Compound  Symmetry  System  Theory  Average Si–As bond length (4 bonds of the defect Si, 64-site supercell, single k-point) [Å]  Total magnetic moment (spin contribution) [Bohr magnetons]
zinc-blende AlAs  F-43m  Si on Al's site next to a vacancy of Al, charge -2, Cs symmetry  r2SCAN  2.404  0